Formula & Space group & Method & Remark & ΔH_mix relative to Cs2PbSnBr6 (P4/mmm) and Cs2PbSnCl6 (P4/mmm) [meV per atom] \\
\hline
orthorhombic Br3 Cl3 Cs2 Pb1 Sn1 & Cmmm, no. 65 & PET-OMAD-S (machine-learned potential) & doubtful: the cell and its end members may not have kept one structure & 1.487 \\
orthorhombic Br5 Cl1 Cs2 Pb1 Sn1 & Amm2, no. 38 & DFT-PBE & doubtful: the cell and its end members may not have kept one structure & 1.060 \\